Calculated properties

According to r²SCAN+rVV10, monoclinic AlCl₄ (C2/m) has an effective mass of electrons in the layer plane of 1.1 m0, a density of states effective mass for electrons of 6.1 m0, an effective density of states in the conduction band at 300 K of 3.8e+20 cm^-3, an energy offset of the second conduction band from the first of 2.67 eV, a valence-band hole effective mass of 10 m0 and a mh* (∥ layers) of 16 m0.

According to r²SCAN+U+rVV10, monoclinic LiWBr₆ (C2/m) has an effective mass of electrons in the layer plane of 2.1 m0, a density of states effective mass for electrons of 6.0 m0, an effective density of states in the conduction band at 300 K of 3.7e+20 cm^-3, an energy separation to the next conduction band of the same spin of 0.10 eV, a valence-band hole effective mass of 3.4 m0 and a mh* (∥ layers) of 3.4 m0.